{"compound": "amorphous InGaZnO4 of low density (4.75 g/cm³)", "system": "O atom (neighbours Zn at 2.05 Å (which has 4 O), In at 2.17 Å (5 O), In at 2.19 Å (3 O), In at 2.30 Å (6 O); 2.94 Å from the defect) at an O vacancy (charge 0; the missing O was bonded to 2 In and 1 Zn; nearest metals In at 1.8 Å, Zn at 2.2 Å, In at 2.5 Å, Ga at 3.3 Å and In at 3.6 Å)", "method": "LAK ΔSCF on r²SCAN geometries", "remark": "not checked against measurements; a learned potential made the glass; includes a lasting rearrangement of the glass", "O 1s BE shift vs. mean O BE of the defect-free film [eV]": 0.13}
{"compound": "amorphous mixed oxide of indium, gallium and zinc in the atomic proportions 1:4:1", "system": "H atom (neighbours Ga at 1.60 Å (which has 3 O), Ga at 1.98 Å (3 O); nearest O at 2.47 and 2.55 Å; H at 2.03 Å) at an O vacancy holding two H (charge 0; as two H on metals; the missing O was bonded to 3 Ga; nearest metals Ga at 1.8 Å, Ga at 2.0 Å, Ga at 2.4 Å, Ga at 2.8 Å and Zn at 3.2 Å)", "method": "DFT (r2SCAN)", "remark": "such values missed their lab check, which had only other elements; a learned potential made the glass", "²H quadrupole coupling C_Q (eQV_zz/h) [MHz]": 0.071, "quadrupolar asymmetry parameter η_Q": 0.33}
{"compound": "regular O atom near the a-HfO2/a-In2O3 interface", "system": "5.5 Å into the amorphous HfO2 from interface 2, total charge +1, reaction: O-H → H on another O, sought towards the channel's middle", "method": "DFT (r2SCAN)", "remark": "one path at one site in one model; not checked against measurements", "back-reaction barrier, E_b,rev [eV]": 0.11}
{"compound": "second intermediate formed during Si–N scission of the Si3N4 model cluster Si(NHSiH3)2F-NHSiH3 by H2PO4⁻ in water", "system": "3 further explicit waters, etchant at 1 mol/L, associative path; at this point: adduct", "method": "ωB97M-V/SMD//B3LYP-D4", "WBI of the Si–N bond to the leaving group": 0.42, "intrinsic atomic orbital partial charge on the central silicon atom [e]": 1.78, "net atomic charge of the leaving N from IAO population analysis [e]": -0.94, "Wiberg bond index (WBI) for the new Si-O bond": 0.62}